DFT results

Ru in P63/mmc, Ta on Ru's site at the coherent twin boundary on (10-12) | r2SCAN meta-GGA (remark: not checked against measurements) | segregation energy at the smaller site in the fault plane (negative = bound): 0.092 eV | E_seg at the most stable site near the fault, negative for binding: -0.542 eV
carborundum in F-43m, no. 216, B on C's site at the intrinsic stacking fault on (111), charge state -1 | r²SCAN (VASP) (remark: not checked against measurements; uncertain by about 0.01 eV from the potential step across the fault) | dopant segregation energy at the site closest to the fault plane, taken from the side of the polar fault with the lower dopant energy, negative values meaning segregation is favored: 0.064 eV | dopant segregation energy at the most favorable site near the fault, taken from the side of the polar fault with the lower dopant energy, negative values meaning segregation is favored: -0.038 eV